Compound  Symmetry  Case  Method  Remark  Mean electron mass [electron masses]  measured
TiSi2C3  No. 119  -  PBE  doubtful  0.31  -
HgBeS2  No. 160  ε_[0001] = +2.4%, uniaxial  PBEsol  -  0.11  -
cubic BAs  -  -  PBE+D2  -  0.30  -
GeSiC2  No. 187  ε_[1-100] = -3%, uniaxial  LDA  -  0.42  -
GaP  -  -  MS2  -  0.33  electron mass = 0.25 m_e (n-type, cyclotron mass, B along [100], pulsed-field cyclotron resonance)
BN  No. 216  -  PBE  -  0.39  -
HAlO2  No. 31  (001) biaxial strain, ε_∥ = +3%, ε_⊥ = 0  PBE+D3(BJ)  -  0.37  -
Cu2YLaO4  No. 10  -  r²SCAN  -  0.67  -
MgO  -  ε_[001] = -1.6%, uniaxial  rev-vdW-DF2  -  0.35  -
ZnSiN2  P3m1  +2% biaxial strain in the (10-10) plane  PBE  -  0.19  -
rock-salt SrS  No. 225  ε_[001] = -0.5%, uniaxial  PBEsol  doubtful  0.40  -
rock-salt CaS  No. 225  (001) biaxial strain, ε_∥ = +1.5%, ε_⊥ = 0  GLLB-SC  doubtful  0.45  -
CdTe  -  ε_[001] = -3%, uniaxial  PBE  -  0.05  unstrained CdTe (cubic, F-43m): electron mass = 0.093 m_e
zinc-blende InP  F-43m  -2.4% uniaxial strain along [110]  PBEsol  -  0.05  unstrained InP (zincblende, F-43m): electron mass = 0.08 m_e (298 K)
B2NP  I-42d  +1.5% biaxial strain in the (110) plane, other dimensions held  PBEsol  -  0.34  -
antifluorite Li2S  Fm-3m  -  PBEsol  -  0.39  -
AlN  -  ε_[11-20] = +3%, uniaxial  PBE+D3(BJ)  -  0.30  -
NaNO2  Imm2  -1% biaxial strain in the (010) plane  PBEsol  -  2.81  -
Li2O  No. 225  -  PBEsol+SOC  -  0.51  -
3C-SiC  -  -  RPBE  -  0.29  electron mass = 0.31 m_e (zincblende)
delafossite AlCuO2  No. 166  -  r²SCAN  -  0.71  -
GaAlLi2Te4  No. 82  -  r²SCAN  -  0.49  -
ScAlN2  P3m1  -  r²SCAN  -  1.12  -
AlAs  -  ε_[110] = -2.4%, uniaxial  AM05  -  0.32  unstrained AlAs (zinc blende, F-43m): electron mass = 0.71 m_e (density-of-states)